Simulation summary

RbBiTi2O6 (Amm2) by r²SCAN -> crystal density 5.90 g cm⁻³, formation energy with respect to competing phases -7 meV per atom, cohesive energy E_c 5.60 eV atom⁻¹
cubic MgCo2O4 (magnesium cobaltite) (#227) by r2SCAN+U -> crystal density 5.18 g cm⁻³, formation energy with respect to competing phases -21 meV per atom
orthorhombic BaMg2S3 (#36) by r²SCAN -> crystal density 2.85 g cm⁻³, cohesive energy E_c 4.24 eV atom⁻¹
rhombohedral AgCl3Mg (#148) by vdW-DF3-opt2 -> crystal density 3.62 g cm⁻³, formation energy with respect to competing phases 15 meV per atom
tetragonal sodium tetrathioantimonate (#114) by r2SCAN+rVV10 -> crystal density 2.92 g cm⁻³, formation energy with respect to competing phases -20 meV per atom, cohesive energy E_c 3.26 eV atom⁻¹
tetragonal Mn2NaSbSe (#99) by r²SCAN -> crystal density 4.14 g cm⁻³, formation energy with respect to competing phases 13 meV per atom, cohesive energy E_c 3.20 eV atom⁻¹
orthorhombic Ag2BaP4 (#70) by r2SCAN+rVV10 -> crystal density 5.25 g cm⁻³, cohesive energy E_c 3.71 eV atom⁻¹, electronic DOS g(E_F) 0.081 per eV per atom
monoclinic C4Cl4LuY3 (#8) by r2SCAN+rVV10 -> crystal density 4.50 g cm⁻³, formation energy with respect to competing phases 37 meV per atom, cohesive energy E_c 6.00 eV atom⁻¹, electronic DOS g(E_F) 0.23 per eV per atom
RaSr3 (Fm-3m) by r²SCAN -> crystal density 3.40 g cm⁻³, electronic DOS g(E_F) 1.21 per eV per atom
TiO(C2O4) (Imm2) by r2SCAN+D4 -> crystal density 2.45 g cm⁻³, formation energy with respect to competing phases 178 meV per atom
trigonal Cd2P2Sr (#164) by r²SCAN -> crystal density 5.18 g cm⁻³, formation energy with respect to competing phases -92 meV per atom, cohesive energy E_c 2.89 eV atom⁻¹
tetragonal Cu2Li2Te3Tl (#115), spin-unpolarized by r²SCAN -> crystal density 6.29 g cm⁻³, cohesive energy E_c 2.97 eV atom⁻¹, electronic DOS g(E_F) 0.393 per eV per atom